First-principles data

## LaMoO3 (Pnma), temperature: 300
r2SCAN+U results
remark: without scattering by spins
r2SCAN+U Boltzmann-transport lattice thermal conductivity κ_l along the highest-κ direction at room temperature: 5.40 W/m·K
average lattice thermal conductivity of the isotopically pure crystal at room temperature (BTE, r2SCAN+U): 5.25 W/m·K
r2SCAN+U phonon thermal conductivity in the a direction at room temperature from Boltzmann transport theory: 5.23 W/m·K
lattice contribution to the thermal conductivity along b at room temperature (Peierls–Boltzmann equation, r2SCAN with a Hubbard U correction): 4.98 W/m·K
c-axis lattice thermal conductivity at room temperature from the Boltzmann transport equation with r2SCAN+U: 5.40 W/m·K